First-principles data

PBEsol gives SrBi2Te4 (R-3m) an elastic shear modulus of 20 GPa and an elastic modulus (E) of 49 GPa. r²SCAN+rVV10 predicts that As3Be2Ge2P (C2) has an elastic shear modulus of 62 GPa and an elastic modulus (E) of 148 GPa. r²SCAN+rVV10 predicts that O16Sr2Zr7 (R-3) has an elastic shear modulus of 94 GPa and an elastic modulus (E) of 242 GPa. r2SCAN gives B2Ir3Th (P6/mmm) an elastic shear modulus of 136 GPa and an elastic modulus (E) of 350 GPa. r²SCAN+rVV10 gives As2CsTe4 (P-1) an elastic shear modulus of 7 GPa and an elastic modulus (E) of 19 GPa. r2SCAN predicts that Pd5InP (P4/mmm) has an elastic shear modulus of 60 GPa and an elastic modulus (E) of 160 GPa. r2SCAN gives Cu2La3Sn7 (Cmmm) an elastic shear modulus of 29 GPa and an elastic modulus (E) of 76 GPa. r2SCAN predicts that Na4GaAl2Si3O12I (Cc) has an elastic shear modulus of 29 GPa and an elastic modulus (E) of 74 GPa. r2SCAN gives LaAsTe (Pnma) an elastic shear modulus of 37 GPa and an elastic modulus (E) of 92 GPa. PBEsol predicts that FeSb4 (C2/m) has an elastic shear modulus of 41 GPa and an elastic modulus (E) of 105 GPa. r2SCAN gives AuInTe2 (I-42d) an elastic shear modulus of 16 GPa and an elastic modulus (E) of 44 GPa. r2SCAN predicts that CoNiSi (Pnma) has an elastic shear modulus of 94 GPa and an elastic modulus (E) of 246 GPa. r2SCAN predicts that ordered FeGa0.25Al0.75 (P4/mmm) has an elastic shear modulus of 83 GPa and an elastic modulus (E) of 208 GPa. r²SCAN+rVV10 predicts that Cs2O3Te (P321) has an elastic shear modulus of 8 GPa and an elastic modulus (E) of 22 GPa. r²SCAN+U gives Cs4O7V2 (C2/m) an elastic shear modulus of 15 GPa and an elastic modulus (E) of 39 GPa. r2SCAN gives RuTa4 (I4/m) an elastic shear modulus of 82 GPa and an elastic modulus (E) of 221 GPa. r2SCAN predicts that CuO4Ru (Cmmm) has an elastic shear modulus of 87 GPa and an elastic modulus (E) of 229 GPa. r2SCAN gives FeIrO4 (I41md) an elastic shear modulus of 86 GPa and an elastic modulus (E) of 230 GPa. r2SCAN predicts that MgRh4Y3 (R-3m) has an elastic shear modulus of 45 GPa and an elastic modulus (E) of 119 GPa. r²SCAN+rVV10 predicts that PbSc2Te (R-3m) has an elastic shear modulus of 35 GPa and an elastic modulus (E) of 90 GPa. r2SCAN gives Sc2S (P4/nmm) an elastic shear modulus of 50 GPa and an elastic modulus (E) of 124 GPa. r2SCAN gives Heusler Cu2TiIn (Fm-3m) an elastic shear modulus of 53 GPa and an elastic modulus (E) of 141 GPa. r²SCAN+rVV10 gives NaNbSe2 (P63/mmc) an elastic shear modulus of 47 GPa and an elastic modulus (E) of 115 GPa. r2SCAN gives BCTh (P4122) an elastic shear modulus of 77 GPa and an elastic modulus (E) of 193 GPa.